DFT results

## MgZn2In2O6 (space group R3m, no. 160), (11-20) in-plane biaxial strain of +2%
r2SCAN meta-GGA results
strain energy per atom: 5.937 meV atom⁻¹
half-trace of the in-plane stress tensor (compression negative): 3.771 GPa

## LiF (space group Fm-3m), +1.6% biaxial strain in the (110) plane
DFT-LDA results
strain energy per atom: 1.581 meV atom⁻¹
half-trace of the in-plane stress tensor (compression negative): 2.841 GPa

## ordered Al0.25In0.75P (space group P-43m, no. 215), -3% uniaxial deformation along [111]
GGA-PBEsol results
strain energy per atom: 7.752 meV atom⁻¹
σ (uniaxial, tension positive): -3.401 GPa

## ScAgGa (space group P-6m2, no. 187), +1.5% uniaxial deformation along [1-100]
PET-MAD-S 1.6 (machine-learned potential) results
strain energy per atom: 1.866 meV atom⁻¹
σ (uniaxial, tension positive): 2.118 GPa

## ScInS2 (space group R3m, no. 160), (0001) in-plane biaxial strain of -1.2%
SG4 results
strain energy per atom: 2.265 meV atom⁻¹
half-trace of the in-plane stress tensor (compression negative): -1.362 GPa

## ZrSn2S3Se3 (space group P3m1, no. 156), +1.5% uniaxial deformation along [11-20]
DFT-LDA results
strain energy per atom: 1.700 meV atom⁻¹
σ (uniaxial, tension positive): 1.599 GPa

## B4P3N (space group Imm2, no. 44), (010) in-plane biaxial strain of +1%
rVV10 results
strain energy per atom: 5.112 meV atom⁻¹
half-trace of the in-plane stress tensor (compression negative): 5.355 GPa

## WZ InP, (11-20) in-plane biaxial strain of -2.4%
CHGNet 0.3.0 (machine-learned potential) results
strain energy per atom: 2.398 meV atom⁻¹
half-trace of the in-plane stress tensor (compression negative): -0.592 GPa

## CaHgO2 (space group R-3m, no. 166), +3% uniaxial deformation along [11-20]
r2SCAN meta-GGA results
strain energy per atom: 3.395 meV atom⁻¹
σ (uniaxial, tension positive): 2.209 GPa

## MgGa2SiN4 (space group I-42m, no. 121), (001) in-plane biaxial strain of +3%
GGA-PBEsol results
strain energy per atom: 12.14 meV atom⁻¹
half-trace of the in-plane stress tensor (compression negative): 5.791 GPa

## Sr2ScO3Cl (space group P4/nmm, no. 129), +3% uniaxial deformation along [110]
SevenNet-l3i5+D3(BJ) (machine-learned potential) results
strain energy per atom: 6.741 meV atom⁻¹
σ (uniaxial, tension positive): 4.267 GPa

## ordered Ge0.6Si0.4 (space group R-3m, no. 166), (0001) in-plane biaxial strain of +4.5%
DFT-LDA results
strain energy per atom: 48.02 meV atom⁻¹
half-trace of the in-plane stress tensor (compression negative): 7.481 GPa

## 2H-Si, (10-10) in-plane biaxial strain of -1.5%
GGA-PBEsol results
strain energy per atom: 6.245 meV atom⁻¹
half-trace of the in-plane stress tensor (compression negative): -3.237 GPa

## LaLiSTe (space group R-3m, no. 166), +1.5% biaxial strain parallel to (10-10), zero out-of-plane strain
r2SCAN meta-GGA results
strain energy per atom: 3.689 meV atom⁻¹
half-trace of the in-plane stress tensor (compression negative): 1.366 GPa

## MgAs2O6 (space group P-31m, no. 162), [11-20] axis strained by -2.4%, remaining dimensions unchanged
HSE06 hybrid DFT results
remark: doubtful: two programs disagree under PBEsol
strain energy per atom: 7.252 meV atom⁻¹

## FrLuSe2 (space group R-3m, no. 166), (10-10) in-plane biaxial strain of +1.6%
r2SCAN meta-GGA results
strain energy per atom: 4.194 meV atom⁻¹
half-trace of the in-plane stress tensor (compression negative): 1.281 GPa

## ordered Mg0.5Zn0.5O (space group P-3m1, no. 164), +0.5% uniaxial deformation along [0001]
GGA-PBEsol results
strain energy per atom: 0.173 meV atom⁻¹
σ (uniaxial, tension positive): 1.380 GPa

## Be2PN3 (space group Cmc21, no. 36), +0.75% uniaxial deformation along [001]
rMS-RPBEl results
strain energy per atom: 0.637 meV atom⁻¹
σ (uniaxial, tension positive): 3.949 GPa

## Cr3WSb8 (space group P422, no. 89), (110) in-plane biaxial strain of -3.6%
PET-OMat-S (machine-learned potential) results
strain energy per atom: 42.27 meV atom⁻¹
half-trace of the in-plane stress tensor (compression negative): -9.009 GPa

## AuSiAs (space group R3m, no. 160), [11-20] axis strained by +3%, remaining dimensions unchanged
r2SCAN+SOC results
strain energy per atom: 6.607 meV atom⁻¹
σ (uniaxial, tension positive): 3.030 GPa

## MgInGaO4 (space group R3m, no. 160), (0001) in-plane biaxial strain of -2%
SevenNet-l3i5 (machine-learned potential) results
strain energy per atom: 7.515 meV atom⁻¹
half-trace of the in-plane stress tensor (compression negative): -5.150 GPa

## SrNiTeO6 (space group P312, no. 149), (0001) in-plane biaxial strain of +2.4%
r2SCAN meta-GGA results
strain energy per atom: 12.92 meV atom⁻¹
half-trace of the in-plane stress tensor (compression negative): 6.398 GPa

## SnS (space group Pnma, no. 62), +2.4% uniaxial deformation along [001]
optB86b-vdW results
strain energy per atom: 0.930 meV atom⁻¹
σ (uniaxial, tension positive): 0.521 GPa

## SnGe7C2 (space group I-4m2), +2% biaxial strain in the (100) plane
HSE06 hybrid DFT results
remark: doubtful: the cells may differ in a second way, such as a distortion that only some of them made, so their differences needn't come from the stated change
strain energy per atom: 5.766 meV atom⁻¹
half-trace of the in-plane stress tensor (compression negative): 3.116 GPa

## 8H-SiC, (0001) in-plane biaxial strain of +1%
PET-OMat-S (machine-learned potential) results
strain energy per atom: 3.632 meV atom⁻¹
half-trace of the in-plane stress tensor (compression negative): 5.430 GPa

## TiMnRhGe (space group F-43m, no. 216), (001) in-plane biaxial strain of -1.6%
MACE-MPA-0 (machine-learned potential) results
strain energy per atom: 4.759 meV atom⁻¹
half-trace of the in-plane stress tensor (compression negative): -3.432 GPa

## SrAl2S4 (space group I422, no. 97), +1.6% biaxial strain parallel to (110), zero out-of-plane strain
PET-OMat-S (machine-learned potential) results
strain energy per atom: 3.694 meV atom⁻¹
half-trace of the in-plane stress tensor (compression negative): 1.465 GPa

## t-Se, (11-20) in-plane biaxial strain of +0.8%
PBEsol+D3 results
remark: doubtful: it relaxed to a cell whose proportions differ from the given one's by over 8%
strain energy per atom: 0.754 meV atom⁻¹
half-trace of the in-plane stress tensor (compression negative): 0.758 GPa

## zinc-blende ZnS (space group F-43m, no. 216), (111) in-plane biaxial strain of +1%
PET-OMat-S (machine-learned potential) results
strain energy per atom: 1.817 meV atom⁻¹
half-trace of the in-plane stress tensor (compression negative): 1.430 GPa

## monoclinic MgWO4, (001) in-plane biaxial strain of -0.8%
GGA-PBEsol results
strain energy per atom: 1.138 meV atom⁻¹
half-trace of the in-plane stress tensor (compression negative): -2.121 GPa

## ordered CdGeAs0.5P1.5 (space group C2, no. 5), +1% uniaxial deformation along [100]
vdW-DF-cx results
strain energy per atom: 0.521 meV atom⁻¹
σ (uniaxial, tension positive): 0.714 GPa

## Y2ZnIn (space group P4/mmm, no. 123), -2.4% uniaxial deformation along [001]
MACE-MPA-0 (machine-learned potential) results
strain energy per atom: 1.882 meV atom⁻¹
σ (uniaxial, tension positive): -1.032 GPa